* β-Si3N4 in #176, phosphorus–carbon defect pair (P(Si)–C(Si)), net charge -1 e: DFT (r2SCAN) Bader charge of N (one atom 3.5 Å from the defect's centre) -2.25 e, Bader charge of Si (one atom 3.6 Å from the defect's centre) 3.08 e, Bader charge of Si (one atom 3.8 Å from the defect's centre) 3.07 e, Bader charge of N (one atom 4.0 Å from the defect's centre) -2.31 e, Bader charge of N (mean over 2 atoms 4.4 Å from the defect's centre) -2.31 e, Bader charge of Si (one atom 4.8 Å from the defect's centre) 3.08 e
* dehydrated amorphous SiO2 with strained, exposed Si sites and 1.4 free OH/nm², N atom (bonded to C and N) of intact adsorbed 1,2,4-triazole, coverage = 0.69/nm2: r2SCAN on r2SCAN+rVV10 geometries (remark: one small patch, and a learned potential made the glass; the surface is metastable, as it has a lower form; less sure, as electrons probably drifted into a level that the hole pulls down) Bader charge of N (with the core hole, counting its charge) -0.69 e, adsorbate's gain of Bader electrons with the core hole (which overstates the charge transfer) 0.14
* wurtzite AlN, arsenic-for-aluminum substitution (As(Al)), charge +2, atom: N with 1 As at 1.82 Å and 3 Al at 1.97 to 1.99 Å, 1.8 Å from the defect: DFT (r2SCAN) Bader charge of N (ground state) -1.97 e, change in the Bader charge of N (from the perfect crystal) 0.43 e